DFT results

Calculations on Tl<sub>2</sub>ZrSc<sub>2</sub>B<sub>4</sub> in P-3m1 with DFT (r2SCAN) yield a magnetic moment per atom of 0.00 μ_B/atom.